Calculated properties

| Crystal | Symmetry | System | Method | Remark | Result |
|---|---|---|---|---|---|
| SrAuCuGe2 | I-4m2 | Sn substituting for Ge, 1 in 10 | PET-MAD-S 1.6 (machine-learned potential) | - | energy of substitution 0.06 eV |
| Ta | Im-3m | Sc substituting for Ta, 1 in 32 | r2SCAN+SOC | doubtful: it includes the strain energy of another functional's geometry | energy of substitution 0.87 eV |
| VPtS₄ | C2/m, monoclinic | nanosheet, 1-layer slab | LDA | - | WF 5.96 eV |
| HfNb₂Si₂C₅ | Cm, monoclinic | - | PBEsol+DMFT | - | largest paramagnetic-state d-shell local moment at long times 0.093 Bohr magnetons; largest instantaneous d-electron local moment 1.620 Bohr magnetons |
| Ag2O3 | Fdd2 | Cr substituting for Ag, 1 in 12 | PBEsol | doubtful: the cell isn't fully relaxed | energy of substitution -4.88 eV |
| D024 TiPt₃(0001) slab | P6₃/mmc, hexagonal | d_slab = 11.2 Å | optB88-vdW | doubtful: it includes the strain energy of another functional's geometry | surface energy 2.04 J m-2 |
| ZrNbAl4 | F-43m | Sc substituting for Zr, 1 in 4 | r2SCAN | - | cell length a 7.367 Å; average of the 16 shortest interatomic distances from the doping site 3.098 Å; atomic volume change ΔΩ/Ω_0 0.143 % |
| Fe₃O₄ (ferroferric oxide) | Amm2, orthorhombic | Sc substitutional on Fe (site 1 of 2), substituted fraction x = 1/18 | r2SCAN+rVV10 | - | energy of substitution -5.92 eV |
| Y₄TeSe₂ | R-3m, rhombohedral | P substitutional on Se, dopant: P, 25% | r2SCAN+D3(BJ)-ATM | - | electronic DOS in a window of about ±0.4 eV centered on the Fermi energy 0.580 states/eV per atom |
| LaSc5Al4 | P4/mmm | Y substituting for La, 1 in 4 | HSE06 | - | energy of substitution 0.03 eV |
| Sc₂CrSbO₈ | Cmmm, orthorhombic | neutral vacancy on the Sc sublattice, 24 atoms per supercell, pure elements as reference | HSE06 | doubtful: it includes the strain energy of another functional's geometry | formation energy E_f 15.27 eV |
| imiterite (Ag₂HgS₂) | P2₁/c, monoclinic | - | PET-MAD-S 1.6+D3(BJ) (machine-learned potential) | - | formation energy from the elements -0.20 eV per atom |
| GeSc₂Te₄ | I-4m2, tetragonal | - | HSEsol | - | calculated minimum direct band gap 0.778 eV |
| Zn₆SiGe₂O₁₂ | P1, triclinic | - | MACE-MPA-0 (machine-learned potential) | - | B_0 107 GPa |
| TlFeS₂ | C2/m, monoclinic | neutral vacancy on the S sublattice (site 1 of 2), 32-atom host supercell | r2SCAN | doubtful | average displacement of first-nearest-neighbor atoms away from the defect site 0.406 Å; maximum host-atom displacement 0.570 Å |
| Mn5Si3-type Zr5Si3 | P63/mcm | In substituting for Zr (15-fold site), 1 in 20 | HSE06 | - | electronic DOS in a window of about ±0.4 eV centered on the Fermi energy 0.403 states/eV per atom |
| LaCu2P2 | P-3m1 | (10-11) surface, 12.1 Å film | HISS | doubtful: it includes the strain energy of another functional's geometry | surface energy 0.56 J m-2 |
| BaY₂O₄ (barium yttrium oxide) | Cmcm, orthorhombic | La substitutional on Ba, substituted fraction x = 1/4 | PET-MAD-S 1.6 (machine-learned potential) | - | energy of substitution -0.65 eV |
| ordered InP₀.₅As₀.₅(100) slab | Pmn2₁, orthorhombic | d_slab = 10.6 Å | MS1 | - | CBM depth below vacuum 3.97 eV |
| LaCuO₃(010) slab | Pbcm, orthorhombic | d_slab = 6.3 Å | PBEsol | - | surface energy 0.98 J m-2 |
| Nb₄RuRhAl₆ | P-3m1, trigonal | - | HSE06 | - | S-wave velocity of the polycrystalline material 3.925 km/s; Debye temperature from elastic wave velocities 523.3 K |
| CdZnSSe | Pmn21 | (100) surface, 6.1 Å film | HSE06 | - | CBM depth below vacuum 3.52 eV |
| HgGeSe(010) slab | P2₁/m, monoclinic | d_slab = 4.0 Å | HSE06 | - | calculated E_g 1.49 eV |
| ordered Ti₅Ge₁.₅Si₁.₅ | P-62m, hexagonal | neutral vacancy on the Ge sublattice, 32-atom host supercell | r2SCAN | - | electronic DOS in a window of about ±0.4 eV centered on the Fermi energy 0.770 states/eV per atom |